crystal & case & functional & mean Ru–O_phosphoryl distance [angstrom] & mean ruthenium–oxygen distance for inner-sphere water ligands [angstrom] & number of solute–H···OH₂ hydrogen bonds to the outer waters & count of accepted hydrogen bonds from outer-sphere water \\
\hline
[Ru(C2H5O7P2)(H2O)4](aq) & octahedral, doublet, ligand bound by 2 phosphoryl O, protonated at alcohol O and phosphoryl O; ligand, in any protonation state: 1-hydroxyethane-1,1-diphosphonate & B3LYP-D4/C-PCM with 12 explicit outer waters & 2.026 & 2.075 & 7 & 6 \\